Co3Ag [Pm-3m] by DFT-PBEsol -> Poisson's ratio (Voigt–Reuss–Hill average) 0.301, isotropic aggregate V_P 5.559 km/s, transverse sound velocity v_t of the polycrystalline aggregate 2.968 km/s, θ_D from elastic constants 431.4 K
PtPd2 [P-3m1] by PBE+D3(BJ)-ATM (remark: doubtful) -> DOS within ~0.4 eV of E_F 1.554 states/eV per atom
In3Al2PAs4 [R3m], (11-20) surface, 6.3 Å film by SCAN -> ionisation energy 5.37 eV
hexagonal perovskite CsMgCl3 by DFT (LDA) (remark: doubtful: it includes the strain energy of another functional's geometry) -> ΔE_f -2.13 eV/atom
CsCl [Pm-3m], (110) face, 8.4 Å film by PBE+D4 -> ionisation energy 5.15 eV [lab value: CsCl (Pm-3m): ionisation energy 7.71 eV (photoelectric threshold)]
Mg2SSe [R3m] by SevenNet-l3i5+D3(BJ) (machine-learned potential) -> V/N 24.0 Å³/atom
CoNiSi4 [R-3m], neutral Si-on-Co antisite, 24-atom cell, from the pure elements by DFT-r2SCAN -> defect formation enthalpy ΔH_f 3.91 eV
GaAlAs2 [P3m1], neutral As vacancy (site 2 of 6), 36-atom cell, from the pure elements by DFT-PBE (remark: doubtful) -> defect formation enthalpy ΔH_f 3.87 eV
α-cristobalite-like CO2 [P41212], neutral O vacancy, 24-atom cell by DFT-PBE -> mean outward displacement of first-shell atoms from the defect site -0.104 angstrom, largest host-atom relaxation distance 0.214 angstrom
Li3GaAl2O6 [C2/m], (100) face, 13.0 Å film by DFT (LDA) -> ionisation energy 5.34 eV
TaMoCN [P-6m2] by DFT-PBEsol -> lattice parameter a 3.614 angstrom, lattice constant c 4.282 angstrom
Hg4SeTe2S [Pm] by PET-OMat-S (machine-learned potential) -> bulk elastic modulus 37 GPa